Calculated properties

compound & case & functional & specific surface energy [J/m²] \\
\hline
half-Heusler YbPdBi(110) slab & 4.7 Å thick film & MACE-MPA-0 (machine-learned potential) & 0.80 \\